DFT results

HSE06 run on tetragonal barium strontium ruthenium oxide (Ba2SrRuO6) in I4/m, P dopant on an O site (PO) (6-fold site), 1 of 24 replaced (remark: not the ground state) finished: substitutional energy = 5.06 eV
GGA-PBEsol run on tetragonal Ag1 Au1 B1 In1 Se4 in I-4 (remark: doubtful: the cell and its end members may not have kept one structure) finished: formation energy referenced to the I-4 phases of Ag2InBSe4 and Au2InBSe4 = -0.777 meV atom⁻¹
r²SCAN run on orthorhombic C4 N1 Zr5 in Immm, neutral vacant C site (VC) (site 2 of 2), 30 atoms/cell finished: mean outward displacement of first-shell atoms from the defect site = 0.109 Å, displacement d_max of the most displaced host atom = 0.131 Å
SevenNet-0 (machine-learned potential) run on monoclinic La1 O5 Si1 Y1 in Pc finished: formation energy = -3.36 eV/atom
r²SCAN+SOC run on tetragonal ordered SrS0.2Se0.8 in I4/mmm finished: calculated energy band gap = 2.55 eV
HSE06 run on rhombohedral barium silver nitride (Ba6AgN) in R-3, neutral vacant Ag site (VAg), 32 atoms/cell finished: average DOS within approximately ±0.4 eV of the Fermi level = 0.945 states/eV per atom
r²SCAN run on B2 RhAl in Pm-3m, Re substituting for Rh, 1 in 16 finished: average DOS within approximately ±0.4 eV of the Fermi level = 0.207 states/eV per atom
LDA run on orthorhombic copper tin telluride (Cu2SnTe3) in Imm2, (100) surface, 6.5 Å thick film (remark: doubtful: it includes the strain energy of another functional's geometry) finished: surface energy per unit area = 0.48 J/m²
HSE06 run on monoclinic rubidium thorium tin sulfide (Rb2ThSnS4) in P2/m, neutral native Th interstitial (Th_{i}), supercell size: 32 atoms, reference: pure elements (remark: doubtful: it includes the strain energy of another functional's geometry) finished: E_form = -0.91 eV
LDA run on trigonal As2 Ge2 Te5 in P-3m1, Bi dopant on an As site (BiAs), 1 of 8 replaced (remark: doubtful: it includes the strain energy of another functional's geometry) finished: substitutional energy = -0.21 eV
vdW-DF-C09 run on monoclinic ordered Ag2CuAl3.5In0.5 in Cm, middle impurity pair finished: average DOS within approximately ±0.4 eV of the Fermi level = 0.345 states/eV per atom
HSE06 run on monoclinic calcium yttrium silver sulfide (CaYAgS3) in P21/m, (100) surface, 21.9 Å thick film finished: calculated minimum direct energy gap = 1.685 eV
vdW-DF-cx run on cubic intermetallic V3W in Fm-3m finished: average DOS within approximately ±0.4 eV of the Fermi level = 1.373 states/eV per atom
HSE06 run on orthorhombic titanium nickel silicide (Ti3Ni2Si3) in Cmcm, neutral vacant Ni site (VNi), 48 atoms/cell finished: average DOS within approximately ±0.4 eV of the Fermi level = 0.429 states/eV per atom
HSE06 run on tetragonal intermetallic IrCu2Al3 in P4/mmm, neutral Al-on-Cu antisite (AlCu), supercell size: 24 atoms, reference: pure elements (remark: doubtful: it includes the strain energy of another functional's geometry) finished: E_form = 1.37 eV
GGA-PBEsol run on chalcopyrite AgGaSe2, Sn dopant on a Se site (SnSe), 1 of 16 replaced finished: calculated ε(lowest unoccupied) − ε(highest occupied) = 0.067 eV
HSEsol run on CsRbIn2As2O in Cm finished: calculated energy band gap = 1.50 eV
vdW-DF3-opt2 run on CdZn2S2Se in P63mc, (10-10) surface, 6.8 Å film (remark: doubtful: it includes the strain energy of another functional's geometry) finished: surface energy per unit area = 0.45 J/m²
r²SCAN run on (010)-oriented orthorhombic ordered ScSe0.8S0.2 surface in Immm, 5.3 Å thick film finished: work function φ = 3.30 eV
Stillinger-Weber (force field) run on Zn3CdS4 in Pm finished: V/N = 21.0 Å³/atom
PET-OMAD-S (machine-learned potential) run on tetragonal calcium cadmium nitride (Ca2CdN2) in I4/mmm finished: V/N = 16.8 Å³/atom
rev-vdW-DF2 run on cubic cesium tantalum bromide (Cs2TaBr6) in Fm-3m, (110) surface, 7.5 Å thick film finished: calculated energy band gap = 0.00 eV
BLYP run on Pt1 S1 Se3 Zr1, Sn dopant on a Zr site (SnZr) in a sheet, 1 of 6 replaced (remark: doubtful: it includes the strain energy of another functional's geometry) finished: substitutional energy = 3.58 eV
MS-B86bl run on orthorhombic ordered Hf0.5Ti1.5NiSi2 in Amm2 finished: formation energy = -0.73 eV/atom